Computed values

## tetragonal hafnium zirconate in P-4m2, No. 115, neutral O monovacancy (V_{O}) (next to 2 Zr), 24-atom cell, from the pure elements
PBEsol results
defect formation energy: 6.06 eV

## orthorhombic Sn2GeSiO8 in Pmmm, No. 47, neutral O monovacancy (V_{O}) (next to 1 Si), 24-atom cell, from the pure elements
PBEsol+D3(BJ) results
remark: doubtful: it includes the strain energy of another functional's geometry
defect formation energy: 3.57 eV

## monoclinic ScAlN2 in C2/m, No. 12, neutral N monovacancy (V_{N}) (next to 4 Al and 2 Sc), 32-atom cell, from the pure elements
LDA results
remark: doubtful: it includes the strain energy of another functional's geometry
defect formation energy: 4.51 eV

## beta-trisilicon tetranitride, Ge substituting for N (Ge_{N}) (site 1 of 2), 1 in 16
PBE results
theoretical widest gap near the Fermi level: 2.460 eV
theoretical gap between filled and empty levels: 0.000 eV
experimental value: undoped Si3N4 (amorphous): band gap 5.0 eV (298 K)

## InAl4P3As2 in Cm, neutral Al-on-As antisite (site 1 of 2), 30-atom cell, from the pure elements
r2SCAN results
defect formation energy: 4.22 eV

## cubic NiTi2 in Fm-3m, No. 225, (111) facet, 10.1 Å film
PBE results
work function: 2.94 eV

## monoclinic InAlO3 in Cm, No. 8
PBEsol results
volume: 11.1 Å³ per atom

## rhombohedral Na2TaVO6 in R3, No. 146
LDA results
remark: doubtful
hole mass (harmonic mean over directions): 2.644 m_e